compound	case	theory	remark	initial-state oxygen 1s core-electron binding energy minus its mean value in the film without defects [eV]	O 1s binding energy shift in the initial-state approximation, relative to the same atom without the defect [eV]
InGaZnO4 (amorphous)	O atom (bonded to 1 Ga and 3 Zn; 2.98 Å from the defect) at an O vacancy (charge 0; the missing O was bonded to 2 Ga and 1 Zn; nearest metals In at 2.1 Å, Zn at 2.1 Å, Ga at 2.2 Å, Ga at 2.9 Å and In at 3.2 Å)	r2SCAN	not checked against measurements; a learned potential made the glass; with the core hole its sign may differ	0.41	0.15